First-principles data

Task: estimate the PBEsol result for HfZrTi2Ta4Ge4 (Amm2, #38) (at 8 gigapascals).
Answer: near-Fermi-level density of states (DOS, window half-width ≈ 0.4 eV) 0.532 states/eV per atom

Q: What does LDA give for MnIrRhSn (Pmmm, #47) (remark: not the ground state)?
A: The E_f is -0.12 eV atom⁻¹.

Task: estimate the PBEsol result for Ga2SiSe (I-42d, #122) ((100)-plane biaxial strain: +0.5%).
Answer: wavenumber of the lowest-lying optical phonon at the Brillouin zone centre (negative if imaginary) 67.29 cm^-1

Q: What does DD-r2SCANH give for BeHg3TeS3 (R3m) (-2.4% uniaxial strain along [1-100], other dimensions held)?
A: The calculated smallest valence-to-conduction band gap at the same k-point is 1.349 eV.

Task: estimate the HSE06 result for NiAu2CuSn2 (Immm) (+2.25% uniaxial strain along [001]).
Answer: calculated band gap 0.00 eV

Task: estimate the M11 result for SrCaCdAsSb (Cmc21) (-2% uniaxial strain along [100]).
Answer: calculated smallest valence-to-conduction band gap at the same k-point 5.462 eV

Q: What does r²SCAN give for MoWPt10 (C2/m)?
A: The calculated band gap is 0.00 eV.

Task: estimate the r²SCAN result for VGeAs (I4mm) (on the lattice of NbGeAs) (remark: without LO-TO splitting).
Answer: highest Γ-point phonon frequency 206 cm^-1

Q: What does MACE-MPA-0 (machine-learned potential) give for Ga2Al3P3As2 (R3m, #160) ((0001)-plane biaxial strain: +1%)?
A: The E_strain is 2.404 meV/atom and the average in-plane normal stress (+ tensile, − compressive) is 1.741 GPa.

Task: estimate the PBEsol result for LuNbO4 (P2/c, #13).
Answer: one-third of the trace of the high-frequency dielectric tensor 5.134 and long-wavelength refractive index n∞ averaged over polarisation directions 2.266

Task: estimate the PBE0 result for Ba2SrIn2As2P2 (Cm, #8).
Answer: highest phonon frequency at q = 0 for the cell used in the calculation 302.8 cm^-1 and energy of mixing ΔE_mix (reference states: Ba2SrIn2As4 and Ba2SrIn2P4, both in space group C2/m) 3.878 meV/atom

Q: What does AM05 give for TaNbAgNi (P4mm)?
A: The E_f is 0.07 eV atom⁻¹.